First-principles data

Compound; Space group; System; Theory; Calculated band gap [eV]
HfMoSi2C4; P3m1; -1% biaxial strain in the (0001) plane; hybrid DFT (HSE06); 0.00
Pb₆SSe₅; C2/m; biaxial ε∥ = -1%, (100) plane; hybrid DFT (HSE06); 0.63